Crystal & Space group & Case & experiment & Method & E$_{form}$ [eV/atom] \\
\hline
hexagonal Gd$_2$CoAl$_3$ & P6$_3$/mmc, #194 & - & - & r2SCAN meta-GGA & -0.5 \\
CsBaCrF5 & I4/mmm & - & - & r2SCAN+U+rVV10 & -3.3 \\
rhombohedral Ba$_4$Lu$_2$Ti$_2$O$_{11}$ & R32, #155 & - & - & HSE06 hybrid DFT & -3.3 \\
tetragonal BaPo$_2$ & I4/mcm, #140 & - & - & r2SCAN+rVV10 & -1.2 \\
cubic Cs$_3$InCl$_6$ & Fm-3m, #225 & - & - & r2SCAN meta-GGA & -2.0 \\
orthorhombic Ta$_2$O$_4$IBr & Amm2, #38 & - & - & r2SCAN+rVV10 & -2.5 \\
CsCl-type CaO & - & - & CaO (cubic, Fm-3m): formation enthalpy -635.1 kJ/mol (298 K) & r2SCAN0 & -2.7 \\
monoclinic NaTcF$_5$ & C2/c, #15 & - & - & r2SCAN meta-GGA & -2.6 \\
tetragonal HfOs$_2$Si$_2$ & I4/mmm, #139 & - & - & r2SCAN meta-GGA & -0.6 \\
tetragonal Mn$_3$Ru & I4/mmm, #139 & - & - & r2SCAN meta-GGA & -0.1 \\
alpha-CoI$_2$ & - & - & formation enthalpy -88.7 kJ/mol (298 K) & r2SCAN+U+rVV10 & -0.3 \\
cubic LaIr$_4$Pb & F-43m, #216 & - & - & r2SCAN meta-GGA & -0.3 \\
orthorhombic ZrB$_2$ & Cmmm, #65 & non-spin-polarized & ZrB2 (P6/mmm): formation enthalpy -76 kcal/mol & GGA-PBE & -1.0 \\
tetragonal Ta$_{11}$W$_3$Pt$_2$Se$_2$ & P4mm, #99 & - & - & r2SCAN+rVV10 & -0.4 \\
C3H3N3Cl4 & C2 & - & - & r2SCAN meta-GGA & 0.0 \\
tetragonal ordered Zr$_3$Cd$_{0.5}$Zn$_{0.5}$ & P4/mmm, #123 & - & - & GGA-PBEsol & -0.1 \\
rhombohedral MgCN$_2$ & R-3m, #166 & - & formation enthalpy -60.3 kcal/mol, or -0.654 eV/atom (298 K) & r2SCAN meta-GGA & -0.8 \\
BaPtSn2Sb & I4mm & - & - & r2SCAN meta-GGA & -0.8 \\
tetragonal TaW$_3$Ni & P4/nmm, #129 & - & - & GGA-PBE & -0.1 \\
hexagonal NaYRh$_6$B$_4$ & P6/mmm, #191 & - & - & r2SCAN meta-GGA & -0.6 \\
trigonal NiZr$_4$S$_8$ & P3m1, #156 & - & - & r2SCAN meta-GGA & -1.7 \\
hexagonal Cs$_2$MgMnF$_6$ & P6$_3$mc, #186 & - & - & r2SCAN+U & -3.3 \\
Li3Ni4Ge2 & P-3m1 & - & - & r2SCAN meta-GGA & -0.3 \\
rhombohedral KInW$_2$O$_8$ & R-3, #148 & - & - & r2SCAN meta-GGA & -2.2 \\